We ran r²SCAN on FeSn4 (Cmme, No. 67) and found that its enthalpy of formation is 0.2 eV per atom.